DFT results

HSE predicts that a (110)-oriented film of RuCo$_2$Al (thickness t ≈ 8 Å) has a computed E$_{gap}$ of 0.00 eV.

r²SCAN predicts that HfGe$_3$O$_8$ (#10) has a computed maximum bandgap in the neighbourhood of the Fermi energy of 2.279 eV and a computed ε(lowest unoccupied) − ε(highest occupied) of 2.279 eV.

DFT-LDA gives a N substitutional on C in Y$_2$CS (#194) (1 out of 8) (remark: doubtful: it includes the strain energy of another functional's geometry) a substitution energy of -3.78 eV.

MACE-MPA-0 (machine-learned potential) predicts that a neutral Al-site vacancy (4-fold site) in NiZn$_2$Al$_6$ (#157) (27-atom cell, μ$_i$ = μ$_i$(pure element)) has a formation enthalpy of 0.85 eV.